Computed values

* tetragonal La2Pd4Pt2Ge [I4/mmm]: DFT-r2SCAN occupation n_5d per La atom 1.9, occupied La 5d band center relative to the Fermi level -3.40 eV, occupation n_4f per La atom 0.2, occupied La 4f band center relative to the Fermi level -2.77 eV, occupation n_4d per Pd atom 9.3, occupied Pd 4d band center relative to the Fermi level -3.24 eV
* La2Au12Si7 [P-3]: DFT-r2SCAN occupation n_5d per La atom 2.2, occupied La 5d band center relative to the Fermi level -3.17 eV, occupation n_4f per La atom 0.2, occupied La 4f band center relative to the Fermi level -2.25 eV, occupation n_5d per Au atom 9.6, occupied Au 5d band center relative to the Fermi level -5.42 eV
* TiRuPtCu [Pmmm]: DFT-r2SCAN occupation n_3d per Ti atom 2.8, occupied Ti 3d band center relative to the Fermi level -2.60 eV, occupation n_4d per Ru atom 7.5, occupied Ru 4d band center relative to the Fermi level -2.28 eV, occupation n_5d per Pt atom 9.0, occupied Pt 5d band center relative to the Fermi level -3.87 eV
* tetragonal LaAuGa3 [I4mm]: DFT-r2SCAN occupation n_5d per La atom 2.1, occupied La 5d band center relative to the Fermi level -2.49 eV, occupation n_4f per La atom 0.2, occupied La 4f band center relative to the Fermi level -1.65 eV, occupation n_5d per Au atom 9.5, occupied Au 5d band center relative to the Fermi level -5.48 eV
* orthorhombic ZrAg3In [Cmcm]: DFT-r2SCAN occupation n_4d per Zr atom 3.2, occupied Zr 4d band center relative to the Fermi level -2.08 eV, occupation n_4d per Ag atom 9.8, occupied Ag 4d band center relative to the Fermi level -5.24 eV, occupation n_5s per In atom 1.3, occupied In 5s band center relative to the Fermi level -6.30 eV
* orthorhombic Sn5SbSe7 [Cmcm]: r2SCAN+rVV10 occupation n_4p per Se atom 4.5, occupied Se 4p band center relative to the Fermi level -3.18 eV
* rhombohedral Sr3Pt7Al2 [R-3m]: DFT-r2SCAN occupation n_5d per Pt atom 9.2, occupied Pt 5d band center relative to the Fermi level -3.34 eV, occupation n_3p per Al atom 2.2, occupied Al 3p band center relative to the Fermi level -4.24 eV
* tetragonal Rb2HfBr2F4 [I4/mmm]: r2SCAN+rVV10 occupation n_2p per F atom 5.6, VBM-referenced center of mass of the occupied F 2p partial DOS -2.74 eV
* C14H32Gd2O28 [P-1]: r2SCAN+rVV10 occupation n_2p per C atom 2.2, VBM-referenced center of mass of the occupied C 2p partial DOS -5.51 eV, occupation n_2p per O atom 4.8, VBM-referenced center of mass of the occupied O 2p partial DOS -3.21 eV
* triclinic C20H20N2NiO10 [P-1]: r2SCAN+rVV10 occupation n_2p per C atom 2.6, VBM-referenced center of mass of the occupied C 2p partial DOS -5.05 eV, occupation n_2p per O atom 4.8, VBM-referenced center of mass of the occupied O 2p partial DOS -4.17 eV
* hexagonal WOs3 [P63/mmc]: DFT-r2SCAN occupation n_5d per W atom 4.9, occupied W 5d band center relative to the Fermi level -3.13 eV, occupation n_5d per Os atom 6.9, occupied Os 5d band center relative to the Fermi level -3.35 eV
* monoclinic Co2AsP [P21/m]: DFT-r2SCAN occupation n_3d per Co atom 8.0, occupied Co 3d band center relative to the Fermi level -2.42 eV, occupation n_4s per As atom 1.7, occupied As 4s band center relative to the Fermi level -12.24 eV, occupation n_4p per As atom 3.5, occupied As 4p band center relative to the Fermi level -4.95 eV
* beta-lanthanum scandium borate [R32]: DFT-r2SCAN occupation n_5d per La atom 1.1, VBM-referenced center of mass of the occupied La 5d partial DOS -3.35 eV, occupation n_4f per La atom 0.2, VBM-referenced center of mass of the occupied La 4f partial DOS -2.31 eV, occupation n_3d per Sc atom 1.1, VBM-referenced center of mass of the occupied Sc 3d partial DOS -3.16 eV
* orthorhombic rubidium phosphate [Pnma]: DFT-r2SCAN occupation n_4p per Rb atom 6.0, VBM-referenced center of mass of the occupied Rb 4p partial DOS -9.48 eV, occupation n_3p per P atom 1.1, VBM-referenced center of mass of the occupied P 3p partial DOS -4.19 eV, occupation n_2p per O atom 5.2, VBM-referenced center of mass of the occupied O 2p partial DOS -1.93 eV
* tetragonal TiVSi2As2 [P4mm]: DFT-r2SCAN occupation n_3d per Ti atom 3.1, occupied Ti 3d band center relative to the Fermi level -1.96 eV, occupation n_3d per V atom 4.1, occupied V 3d band center relative to the Fermi level -2.03 eV, occupation n_3p per Si atom 2.9, occupation n_4s per As atom 1.7
* LaPdAgAu [R3m]: DFT-r2SCAN occupation n_5d per La atom 2.1, occupied La 5d band center relative to the Fermi level -2.58 eV, occupation n_4f per La atom 0.2, occupied La 4f band center relative to the Fermi level -2.50 eV, occupation n_4d per Pd atom 9.4, occupied Pd 4d band center relative to the Fermi level -2.62 eV
* tetragonal Ca3Au2Sn [P4/mmm]: DFT-r2SCAN occupation n_5d per Au atom 9.8, occupied Au 5d band center relative to the Fermi level -4.68 eV, occupation n_5s per Sn atom 1.7, occupied Sn 5s band center relative to the Fermi level -7.09 eV, occupation n_5p per Sn atom 3.5, occupied Sn 5p band center relative to the Fermi level -1.90 eV
* orthorhombic Ca3Rh2Si2 [Pbcm]: DFT-r2SCAN occupation n_4d per Rh atom 8.7, occupied Rh 4d band center relative to the Fermi level -2.42 eV, occupation n_3p per Si atom 3.5, occupied Si 3p band center relative to the Fermi level -2.45 eV
* rhombohedral Y3Pt4Ge13 [R3c]: DFT-r2SCAN occupation n_4p per Ge atom 2.7, occupied Ge 4p band center relative to the Fermi level -4.07 eV
* monoclinic C8H10N6O2 [P21/c]: r2SCAN+rVV10 occupation n_2p per N atom 2.9, VBM-referenced center of mass of the occupied N 2p partial DOS -5.78 eV
* monoclinic RbAgZrSeS2 [P21/m]: r2SCAN+rVV10 occupation n_4p per Rb atom 6.0, VBM-referenced center of mass of the occupied Rb 4p partial DOS -11.24 eV, occupation n_4d per Ag atom 9.8, VBM-referenced center of mass of the occupied Ag 4d partial DOS -4.47 eV, occupation n_4d per Zr atom 2.6, occupation n_4p per Se atom 4.8
* tetragonal VNiGa2 [P4/mmm]: DFT-r2SCAN occupation n_3d per V atom 4.1, occupied V 3d band center relative to the Fermi level -1.92 eV, occupation n_3d per Ni atom 8.8, occupied Ni 3d band center relative to the Fermi level -2.15 eV, occupation n_4s per Ga atom 1.1, occupied Ga 4s band center relative to the Fermi level -7.55 eV
* trigonal In2AlF9 [P321]: DFT-r2SCAN occupation n_5s per In atom 0.4, VBM-referenced center of mass of the occupied In 5s partial DOS -4.56 eV, occupation n_5p per In atom 0.5, VBM-referenced center of mass of the occupied In 5p partial DOS -2.53 eV, occupation n_3p per Al atom 0.5, VBM-referenced center of mass of the occupied Al 3p partial DOS -2.86 eV
* tetragonal Ba2CuO4 [I4/mmm]: DFT-r2SCAN occupation n_5p per Ba atom 5.9, occupied Ba 5p band center relative to the Fermi level -10.38 eV, occupation n_3d per Cu atom 8.9, occupied Cu 3d band center relative to the Fermi level -3.57 eV, occupation n_2p per O atom 5.1, occupied O 2p band center relative to the Fermi level -1.71 eV
* LaTi2Ga4 [I4/mmm]: DFT-r2SCAN occupation n_4s per Ga atom 1.1, occupied Ga 4s band center relative to the Fermi level -6.68 eV, occupation n_4p per Ga atom 2.2, occupied Ga 4p band center relative to the Fermi level -3.05 eV
* trigonal Pr2O2(CN2) [P-3m1]: DFT-r2SCAN occupation n_5d per Pr atom 1.2, VBM-referenced center of mass of the occupied Pr 5d partial DOS -2.50 eV, occupation n_2p per C atom 1.9, VBM-referenced center of mass of the occupied C 2p partial DOS -4.41 eV, occupation n_2p per O atom 4.8, VBM-referenced center of mass of the occupied O 2p partial DOS -1.81 eV
* Cs2K2TeO5 [P42/mnm]: DFT-r2SCAN occupation n_5p per Cs atom 5.9, VBM-referenced center of mass of the occupied Cs 5p partial DOS -7.59 eV, occupation n_3p per K atom 6.0, VBM-referenced center of mass of the occupied K 3p partial DOS -12.41 eV, occupation n_5s per Te atom 0.7, VBM-referenced center of mass of the occupied Te 5s partial DOS -8.65 eV
* trigonal BaDyIO6 [P312]: DFT-r2SCAN occupation n_5p per Ba atom 5.9, VBM-referenced center of mass of the occupied Ba 5p partial DOS -10.20 eV, occupation n_5d per Dy atom 1.2, VBM-referenced center of mass of the occupied Dy 5d partial DOS -2.48 eV, occupation n_5p per I atom 1.4, VBM-referenced center of mass of the occupied I 5p partial DOS -5.60 eV
* monoclinic Zr6C5O [C2/m]: DFT-r2SCAN occupation n_4d per Zr atom 2.7, occupied Zr 4d band center relative to the Fermi level -3.82 eV, occupation n_2p per C atom 3.3, occupied C 2p band center relative to the Fermi level -3.17 eV, occupation n_2p per O atom 4.9, occupied O 2p band center relative to the Fermi level -6.27 eV
* monoclinic Ir3Zn22 [C2/m]: DFT-r2SCAN occupation n_5d per Ir atom 8.6, occupied Ir 5d band center relative to the Fermi level -3.03 eV, occupation n_3d per Zn atom 10, occupied Zn 3d band center relative to the Fermi level -7.69 eV
* trigonal Ti6O [P-31c]: DFT-r2SCAN occupation n_3d per Ti atom 2.9, occupied Ti 3d band center relative to the Fermi level -1.39 eV, occupation n_2p per O atom 4.9, occupied O 2p band center relative to the Fermi level -7.52 eV
* triclinic Eu2Cu(SO4)2(TeO3)2 [P-1]: r2SCAN+U occupation n_5d per Eu atom 1.1, VBM-referenced center of mass of the occupied Eu 5d partial DOS -3.73 eV, occupation n_4f per Eu atom 6.2, VBM-referenced center of mass of the occupied Eu 4f partial DOS -1.16 eV, occupation n_3d per Cu atom 9.2, VBM-referenced center of mass of the occupied Cu 3d partial DOS -3.05 eV